Compound	Space group	Case	Functional	Result
CdZn<sub>2</sub>SeTe<sub>2</sub>	I-4m2	-	r2SCAN	lattice constant a 4.314 Å; lattice constant c 18.42 Å
Ca<sub>2</sub>PtP	-	(010)-cut slab, thickness: approx. 9 Å, indexing: ordered cell	PBEsol	calculated band gap 0.00 eV
Rh2NiInC	P4/mmm	-	PET-OMat-S (machine-learned potential)	bulk modulus 199 GPa
Mg<sub>2</sub>NiBr<sub>6</sub>	C2/m	Cl incorporated on the Br sublattice (Cl<sub>Br</sub>) (next to 2 Mg and 1 Ni), substitution level 1/18	PBE0	calculated gap between filled and empty levels 4.343 eV; net spin moment of the cell 6 μB; largest spin moment on one atom 1.666 μB